Calculated properties

Formula, Symmetry, System, Theory, Remark, Result
Mg₃Ir₂RhGa₃, #189, "(101̄0) surface plane, t_film = 18.8 Å", MS1, -, DOS near EF (about ±0.2 eV) 0.387 states/eV per atom
HfCrRuAl, #216, -, AM05, -, net magnetization 0.75 μB per atom
TbRu₂P₂, #139, "(100) surface plane, t_film = 4.0 Å", HISS, doubtful, DOS near EF (about ±0.2 eV) 0.341 states/eV per atom; spin polarization around the Fermi energy 7.41 %; maximum local spin moment 6.071 Bohr magnetons
PtNi₂Ga, #119, "neutral Ga-on-Pt antisite (Ga_Pt), 32-atom cell, μi = μi(pure element)", MS-PBEl, doubtful: it includes the strain energy of another functional's geometry, formation energy E_f -0.01 eV
InGaZnO₄, #160, "As incorporated on the In sublattice (As_In), 1 in every 4 substituted", DFT-r2SCAN, -, "a-axis length 3.324 Å; unit-cell parameter c 25.88 Å; ⟨dNN⟩ (dopant site, 6-fold coordination) 2.247 Å; lattice volume change on a per-atom basis 0.875 %"
PdAu₄Ag₄, #139, "(110) surface plane, t_film = 12.2 Å", AM05, -, work function Φ 4.43 eV
HfZrNbS₆, -, "neutral Hf vacancy (V_Hf) in a sheet, 36-atom cell, μi = μi(pure element)", DFT-HSE06, doubtful: it includes the strain energy of another functional's geometry, formation energy E_f 4.42 eV
BaAg₂HfSe₄, #23, -, PET-MAD-S 1.6 (machine-learned potential), -, V/N 28.2 Å3/atom